crystal, case, functional, remark, "ΔEB(O 1s, initial state) with respect to the pristine-film O average [eV]", initial-state O 1s core-level shift (CLS) from the same atom's binding energy in the pristine structure [eV]
low-density a-InGaZnO4 (ρ = 5.53 g/cm³), "O atom (bonded to 2 In and 2 Zn; 3.02 Å from the defect) at an O vacancy holding one H (charge +1; as H on metal; the missing O was bonded to 1 In and 2 Ga; nearest metals Ga at 1.7 Å, In at 2.2 Å, Ga at 2.5 Å, Zn at 3.0 Å and Ga at 3.5 Å)", r²SCAN, "not checked against measurements; a learned potential made the glass; without the cell's charged background, about 0.2 eV higher per unit of positive charge; with the core hole its sign may differ", -0.38, 0.08